Computed values

bare Rh(111), surface Rh atom (bonded to 9 Rh, and to N of the adsorbate; 0.3 Å above the adsorbate-free surface's top heavy atom; one of 3 alike) beside intact adsorbed ZrCp(NMe2)3, coverage 1.01 per nm² by r2SCAN ΔSCF on r2SCAN+rVV10 geometries (remark: its lab check passed, but had no case like this) → Rh 3d5/2 BE (vs. EF, one-point calibration to experiment) 307.20 eV, Rh 3d5/2 binding energy shift relative to the substrate peak -0.02 eV, ΔBE_initial(Rh 3d5/2) vs. substrate peak -0.22 eV, final-state component of the Rh 3d5/2 CLS (referenced to the substrate line) 0.20 eV